WC gives In₃Co₂ in #164 a magnetic moment of 0.15 μB per atom. PBEsol predicts that NaClF in #139 has a calculated band gap of 1.92 eV. TM predicts that Zr₃S₃Se₂Te in #156 (remark: doubtful: it includes the strain energy of another functional's geometry) has a formation energy of -1.45 eV per atom. PBEsol predicts that Ca₆Eu in #148 (+2.4% biaxial strain in the (0001) plane) (remark: doubtful: the average over energy may be far from the value at the Fermi level itself, and can even change the other way) has a density of states within about 0.2 eV of the Fermi level of 1.417 states/eV per atom. r2SCAN+rVV10 predicts that Cr₂V₅Mn in #139 (remark: doubtful: a missing or small moment may come from starting with too little spin, or none) has a formation energy of -0.03 eV per atom. When La2Zr2O7 (pyrochlore, Fd-3m) is measured, the density is 6.05 g/cm³ (ceramic, theoretical X-ray density, XRD lattice constant). r2SCAN gives La2Zr2O7 in P21 a density of 5.995 g/cm³, a mean distance to the nearest neighbour of 2.108 Å, a lattice constant a of 8.066 Å, a lattice constant b of 5.748 Å, a lattice constant c of 13.82 Å and a β of the conventional cell of 98.43 °. HSE06 gives Cu₃HfZr₂ in #123 (remark: doubtful: the cells may be in different spin or electronic states, so their differences needn't come from the stated change) a density of states within about 0.2 eV of the Fermi level of 1.010 states/eV per atom. PET-OMAD-S (machine-learned potential) gives VLiSe₂ in #160 (+0.75% biaxial strain in the (0001) plane) an energy relative to the unstrained cell of 0.800 meV/atom and a mean in-plane stress, positive in tension of 1.042 GPa.